r2SCAN+rVV10 run on W(110) clean surface, reaction Pt(MeCp)Me3 → Pt(MeCp)Me2* + Me* (dissociative adsorption), 1.13 nm² simulation cell (remark: crowded by its periodic images) finished: Bader charge on the reacting Pt atom in the transition state = -0.07 e, Bader charge on the reacting C atom in the transition state = -0.39 e